DFT results

| formula | case | method | remark | result |
|---|---|---|---|---|
| thermal ALD of RuAl on Al-terminated RuAl(100) from RuCp2, then Al(CH3)2Cl, then H2 | doses: 10 Pa for 2 s then 100 Pa for 10 s then 100 Pa for 10 s, with 5 s purges | a mean-field microkinetic model on optB88-vdW//rev-vdW-DF2 (worse than guessing on published processes) | this model missed its lab check; the model has no sink for the precursor's carbon, so any that stays limits growth; no growth of RuAl, with solid C favoured; that may be false, as this functional puts deposition too far uphill; not yet steady | net number of Al atoms deposited per unit area per cycle at 200 °C 0.014 atoms/nm²; net number of Ru atoms deposited per unit area per cycle at 200 °C 0.00 atoms/nm² |
| thermal ALD of Al3Ti on Al-terminated Al3Ti(110) from Ti(CH3)2Cp2, then Al(C2H5)3 | doses: 10 Pa for 2 s then 100 Pa for 10 s, with 5 s purges | a mean-field microkinetic model on RPBE//rev-vdW-DF2 (worse than guessing on published processes) | this model missed its lab check; the model has no sink for the precursor's carbon, so any that stays limits growth; saturation is unsure, as dense layers rebuild the surface; no growth of Al3Ti, with solid TiC favoured; that may be false, as this functional puts deposition too far uphill | net number of Al atoms deposited per unit area per cycle at 100 °C 0.00 atoms/nm²; net number of Ti atoms deposited per unit area per cycle at 100 °C 0.00 atoms/nm² |
| Al$_{3}$Sc thermal ALD on Al/Sc-terminated Al$_{3}$Sc(111) using ScCl$_{3}$ followed by AlH$_{3}$(N(CH$_{3}$)$_{3}$) | doses: 10 Pa for 2 s then 100 Pa for 10 s, with 5 s purges | a mean-field microkinetic model on optB88-vdW//rev-vdW-DF2 (worse than guessing on published processes) | this model missed its lab check; some by-products' volatility is assumed; saturation is unsure, as dense layers rebuild the surface; the cycles deposit an excess of the co-reactant's metal, off the film's composition | net number of Al atoms deposited per unit area per cycle at 300 °C 1.2e+07 atoms/nm²; net number of Sc atoms deposited per unit area per cycle at 300 °C 0.27 atoms/nm² |
| thermal ALD of CoAl on Al/Co-terminated CoAl(110) from CoCl2, then AlCl3, then H2 | doses: 10 Pa for 2 s then 100 Pa for 10 s then 100 Pa for 10 s, with 5 s purges | a mean-field microkinetic model on optB88-vdW//rev-vdW-DF2 (worse than guessing on published processes) | this model missed its lab check; growth from the precursor alone may be false; saturation is unsure, as dense layers rebuild the surface; no growth of CoAl; that may be false, as this functional puts deposition too far uphill | net number of Al atoms deposited per unit area per cycle at 200 °C 0.00 atoms/nm²; net number of Co atoms deposited per unit area per cycle at 200 °C 0.024 atoms/nm² |
| Al$_{3}$Ta-on-Al$_{3}$Ta(110) thermal ALD (Al-terminated starting surface, Ta(CH$_{3}$)$_{3}$Cl$_{2}$ pulse, then AlI$_{3}$ pulse, then H$_{2}$ pulse) | doses: 10 Pa for 2 s then 100 Pa for 10 s then 100 Pa for 10 s, with 5 s purges | a mean-field microkinetic model on optB88-vdW//rev-vdW-DF2 (worse than guessing on published processes) | this model missed its lab check; growth from the precursor alone may be false; the model has no sink for the precursor's carbon, so any that stays limits growth; saturation is unsure, as dense layers rebuild the surface; no growth of Al3Ta, with solid TaC favoured; that may be false, as this functional puts deposition too far uphill; not yet steady | net number of Al atoms deposited per unit area per cycle at 200 °C 0.00 atoms/nm²; net number of Ta atoms deposited per unit area per cycle at 200 °C 0.059 atoms/nm² |
| thermal ALD of TiAl on Al-terminated γ-TiAl(110) from TiBr4, then AlH3(N(CH3)3) | doses: 10 Pa for 2 s then 100 Pa for 10 s, with 5 s purges | a mean-field microkinetic model on optB88-vdW//rev-vdW-DF2 (worse than guessing on published processes) | this model missed its lab check; some by-products' volatility is assumed; self-limited growth, off the film's composition, with solid TiH2 favoured; the outcome rests on a by-product's vapour pressure, which is very unsure | net number of Al atoms deposited per unit area per cycle at 200 °C 2.1 atoms/nm²; net number of Ti atoms deposited per unit area per cycle at 200 °C 0.88 atoms/nm² |
| thermal ALD of IrAl on Al/Ir-terminated IrAl(110) using sequential pulses of Ir(acac)(CO)₂, AlCl₃ and H₂ | doses: 10 Pa for 2 s then 100 Pa for 10 s then 100 Pa for 10 s, with 5 s purges, acac: acetylacetonate | a mean-field microkinetic model on r²SCAN+rVV10//rev-vdW-DF2 (worse than guessing on published processes) | this model missed its lab check; growth from the precursor alone may be false; the model has no sink for the precursor's carbon, so any that stays limits growth; no growth of IrAl, with solid Al2O3 favoured; that may be false, as this functional puts deposition too far uphill; not yet steady | net number of Al atoms deposited per unit area per cycle at 200 °C 0.018 atoms/nm²; net number of Ir atoms deposited per unit area per cycle at 200 °C 0.13 atoms/nm² |
| thermal ALD of NiAl on Al/Ni-terminated NiAl(110) from Ni(acac)2, then Al(CH3)3 | doses: 10 Pa for 2 s then 100 Pa for 10 s, with 5 s purges, acac: acetylacetonate | a mean-field microkinetic model on r²SCAN+rVV10//rev-vdW-DF2 (worse than guessing on published processes) | this model missed its lab check; the model has no sink for the precursor's carbon, so any that stays limits growth; no growth of NiAl, with solid C favoured; that may be false, as this functional puts deposition too far uphill; not yet steady | net number of Al atoms deposited per unit area per cycle at 100 °C 0.00 atoms/nm²; net number of Ni atoms deposited per unit area per cycle at 100 °C 0.0083 atoms/nm²; net number of Al atoms deposited per unit area per cycle at 300 °C 0.022 atoms/nm²; net number of Ni atoms deposited per unit area per cycle at 300 °C 0.00 atoms/nm²; net number of Al atoms deposited per unit area per cycle at 400 °C 0.57 atoms/nm²; net number of Ni atoms deposited per unit area per cycle at 400 °C 0.00 atoms/nm² |
| thermal ALD of RhAl on Al/Rh-terminated RhAl(110) from RhCp(CO)2, then AlCl3, then H2 | doses: 10 Pa for 2 s then 100 Pa for 10 s then 100 Pa for 10 s, with 5 s purges | a mean-field microkinetic model on r²SCAN+rVV10//rev-vdW-DF2 (worse than guessing on published processes) | this model missed its lab check; the model has no sink for the precursor's carbon, so any that stays limits growth; self-limited growth, off the film's composition | net number of Al atoms deposited per unit area per cycle at 200 °C 0.051 atoms/nm²; net number of Rh atoms deposited per unit area per cycle at 200 °C 4.0 atoms/nm²; net number of Al atoms deposited per unit area per cycle at 300 °C 1.1 atoms/nm²; net number of Rh atoms deposited per unit area per cycle at 300 °C 4.0 atoms/nm²; net number of Al atoms deposited per unit area per cycle at 400 °C 1.5 atoms/nm²; net number of Rh atoms deposited per unit area per cycle at 400 °C 4.0 atoms/nm² |
| thermal ALD of CuAl2 on Al-terminated θ-CuAl2(001) from Cu(hfac)(vtms), then AlCl3, then H2 | doses: 10 Pa for 2 s then 100 Pa for 10 s then 100 Pa for 10 s, with 5 s purges, hfac: hexafluoroacetylacetonate, vtms: vinyltrimethylsilane, SiC5H12 | a mean-field microkinetic model on rev-vdW-DF2 (worse than guessing on published processes) | this model missed its lab check; the model has no sink for the precursor's carbon, so any that stays limits growth; saturation is unsure, as dense layers rebuild the surface; no growth of CuAl2, with solid Al2O3 favoured; that may be false, as this functional puts deposition too far uphill | net number of Al atoms deposited per unit area per cycle at 100 °C 0.00 atoms/nm²; net number of Cu atoms deposited per unit area per cycle at 100 °C 0.00 atoms/nm² |